First-principles data

At the PBEsol level, Sb (space group Pm-3m) shows a mean density of states in a window of roughly ±0.4 eV centred on E_F of 0.562 states/eV per atom.

According to MACE-MPA-0 (machine-learned potential), Hg2STe (space group P-4m2) (+1% biaxial strain in the (001) plane) has a V/N of 32 Å³ per atom.